DFT results

compound & symmetry & method & result \\
\hline
TiCuSn2 & P4/nmm, tetragonal & r2SCAN meta-GGA & real dielectric function ε_1(633 nm) 3.3; imaginary part of the dielectric function at 633 nm 29 \\
lanthanum borate & P-1, triclinic & r2SCAN meta-GGA & single-crystal elastic constant C11 217 GPa; single-crystal elastic constant C12 78.0 GPa; single-crystal elastic constant C13 80.5 GPa; single-crystal elastic constant C22 217 GPa; single-crystal elastic constant C23 55.8 GPa; single-crystal elastic constant C33 190 GPa \\
Ag2Au8Al3 & Cmmm, orthorhombic & r2SCAN meta-GGA & plasma energy 6.22 eV; √⟨v_F²⟩ 9.82 ×10⁵ m/s; product of resistivity and mean free path 13.3 ×10⁻¹⁶ Ω m²; lowest plasma frequency ω_p 5.62 eV; maximum plasma frequency 7.15 eV; resistivity–mean free path product along the best axis 10.4 ×10⁻¹⁶ Ω m² \\
B2SeS2 & I41md & r2SCAN meta-GGA & electron mass m* in the basal (ab) plane 0.59 m_0; electron effective mass along the c axis 0.46 m_0 \\